Relaxed structures from a DFT study of CH3N(CH2)CH3 adsorbed on Al-terminated Ni2Al3(10-11)

They can include metastable forms and reference structures, such as a clean host or a free molecule. Learned potentials proposed many of the starting structures, and made any amorphous part.

A slab (Al60C3H8NNi30), relaxed in rev-vdW-DF2 with the first 50 atoms held:
102
Lattice="11.7163 0 0 -5.5533 10.3166 0 0 0 25" pbc="T T F"
Al 5.361 1.13 6
Al 1.908 3.193 6
Al -1.546 5.256 6
Al 6.716 7.32 6
Al 3.262 9.383 6
Al 2.685 0.572 6.107
Al 8.154 1.882 6.054
Al -0.769 2.635 6.107
Al 4.7 3.946 6.054
Al 7.493 4.698 6.107
Al 1.246 6.009 6.054
Al 4.039 6.762 6.107
Al -2.208 8.072 6.054
Al 0.585 8.825 6.107
Al 6.055 10.136 6.054
Ni 9.837 0.777 7.418
Ni 6.383 2.841 7.418
Ni 2.929 4.904 7.418
Ni -0.524 6.967 7.418
Ni -3.978 9.031 7.418
Ni 7.162 0.221 7.528
Ni 3.708 2.284 7.528
Ni 0.254 4.348 7.528
Ni -3.2 6.411 7.528
Ni 5.063 8.474 7.528
Al 2.598 0.427 8.839
Al -0.856 2.49 8.839
Al 7.407 4.553 8.839
Al 3.953 6.617 8.839
Al 0.499 8.68 8.839
Al 5.391 1.179 8.892
Al 8.184 1.932 8.946
Al 1.937 3.243 8.892
Al 4.73 3.995 8.946
Al -1.517 5.306 8.892
Al 1.276 6.059 8.946
Al 6.746 7.369 8.892
Al -2.178 8.122 8.946
Al 3.292 9.433 8.892
Al 6.085 10.185 8.946
Ni 7.074 0.074 10.257
Ni 3.62 2.138 10.257
Ni 0.166 4.201 10.257
Ni -3.287 6.264 10.257
Ni 4.975 8.328 10.257
Ni 0.945 1.582 10.366
Ni 9.207 3.645 10.366
Ni 5.753 5.708 10.366
Ni 2.299 7.771 10.366
Ni -1.155 9.835 10.366
Al 4.646 3.875 11.639
Al -2.245 7.997 11.633
Al 6.021 10.054 11.633
Al 2.617 0.44 11.716
Al 8.097 1.792 11.652
Al -0.826 2.529 11.726
Al 7.414 4.573 11.706
Al -1.497 5.365 11.723
Al 1.185 5.911 11.689
Al 3.946 6.616 11.691
Al 3.339 9.472 11.732
Al 5.402 1.235 11.762
Al 1.97 3.283 11.774
Al 6.77 7.405 11.784
Al 0.526 8.736 11.768
Ni 9.882 0.862 13.231
Ni 0.831 1.39 13.211
Ni 9.103 3.458 13.178
Ni 5.644 5.51 13.217
Ni -0.452 7.023 13.229
Ni 2.168 7.604 13.205
Ni 6.431 2.933 13.264
Ni 2.952 5.014 13.313
Ni -3.924 9.117 13.278
Ni -1.257 9.63 13.254
Al 2.766 0.717 14.442
Al 5.438 1.058 14.449
Al 4.473 3.587 14.38
Al 7.578 4.787 14.447
Al -1.452 5.183 14.371
Al 4.113 6.915 14.372
Al -2.378 7.721 14.357
Al 3.16 9.432 14.388
Al 5.842 9.813 14.387
Al 8.025 1.675 14.461
Al -0.777 2.621 14.517
Al 1.784 3.253 14.466
Al 6.721 7.292 14.502
Al 1.159 5.914 14.669
Al 0.535 8.746 14.698
C 0.473 7.982 16.607
N 1.065 6.58 16.674
H 3.029 7.379 16.759
H -0.589 7.904 16.893
H -0.786 5.632 17.105
H 2.893 5.652 17.233
C 2.411 6.639 17.29
H 0.964 8.601 17.377
H 0.659 4.684 17.547
C 0.228 5.695 17.524
H 2.328 6.95 18.346
H 0.174 6.107 18.546

A slab (Al60C3H8NNi30), relaxed in rev-vdW-DF2 with the first 50 atoms held:
102
Lattice="11.7163 0 0 -5.5533 10.3166 0 0 0 25" pbc="T T F"
Al 5.361 1.13 6
Al 1.908 3.193 6
Al -1.546 5.256 6
Al 6.716 7.32 6
Al 3.262 9.383 6
Al 2.685 0.572 6.107
Al 8.154 1.882 6.054
Al -0.769 2.635 6.107
Al 4.7 3.946 6.054
Al 7.493 4.698 6.107
Al 1.246 6.009 6.054
Al 4.039 6.762 6.107
Al -2.208 8.072 6.054
Al 0.585 8.825 6.107
Al 6.055 10.136 6.054
Ni 9.837 0.777 7.418
Ni 6.383 2.841 7.418
Ni 2.929 4.904 7.418
Ni -0.524 6.967 7.418
Ni -3.978 9.031 7.418
Ni 7.162 0.221 7.528
Ni 3.708 2.284 7.528
Ni 0.254 4.348 7.528
Ni -3.2 6.411 7.528
Ni 5.063 8.474 7.528
Al 2.598 0.427 8.839
Al -0.856 2.49 8.839
Al 7.407 4.553 8.839
Al 3.953 6.617 8.839
Al 0.499 8.68 8.839
Al 5.391 1.179 8.892
Al 8.184 1.932 8.946
Al 1.937 3.243 8.892
Al 4.73 3.995 8.946
Al -1.517 5.306 8.892
Al 1.276 6.059 8.946
Al 6.746 7.369 8.892
Al -2.178 8.122 8.946
Al 3.292 9.433 8.892
Al 6.085 10.185 8.946
Ni 7.074 0.074 10.257
Ni 3.62 2.138 10.257
Ni 0.166 4.201 10.257
Ni -3.287 6.264 10.257
Ni 4.975 8.328 10.257
Ni 0.945 1.582 10.366
Ni 9.207 3.645 10.366
Ni 5.753 5.708 10.366
Ni 2.299 7.771 10.366
Ni -1.155 9.835 10.366
Al 8.098 1.809 11.635
Al 4.652 3.86 11.64
Al 1.193 5.925 11.647
Al -2.244 7.984 11.627
Al 5.997 10.054 11.625
Al 2.62 0.455 11.7
Al -0.859 2.497 11.682
Al 3.974 6.64 11.726
Al 6.766 7.425 11.737
Al 0.513 8.694 11.722
Al 5.413 1.215 11.765
Al 1.959 3.283 11.768
Al 7.432 4.603 11.761
Al -1.486 5.332 11.812
Al 3.308 9.471 11.767
Ni 9.888 0.844 13.242
Ni 0.837 1.393 13.166
Ni 6.423 2.904 13.245
Ni 9.085 3.486 13.236
Ni 5.645 5.505 13.227
Ni 2.196 7.573 13.207
Ni -3.938 9.136 13.203
Ni -1.269 9.638 13.207
Ni 2.97 4.976 13.259
Ni -0.479 7.035 13.298
Al -2.424 7.772 14.345
Al 7.987 1.577 14.383
Al -0.714 2.71 14.375
Al 4.53 3.66 14.413
Al 1.059 5.696 14.413
Al 6.715 7.299 14.409
Al 5.9 9.854 14.398
Al 2.708 0.619 14.461
Al 5.342 1.101 14.464
Al 1.904 3.152 14.479
Al 4.078 6.793 14.495
Al 0.628 8.877 14.473
Al 3.269 9.341 14.474
Al 7.431 4.641 14.631
Al -1.6 5.238 14.642
C 8.012 4.628 16.595
N -2.24 5.036 16.707
H -1.565 3.039 16.945
H 7.914 3.606 16.998
H -2.738 7.076 16.964
H 7.413 5.284 17.247
C -2.111 6.312 17.445
H -1.062 6.645 17.431
C -1.474 4.011 17.453
H -0.411 4.29 17.488
H -1.875 3.912 18.478
H -2.446 6.182 18.489
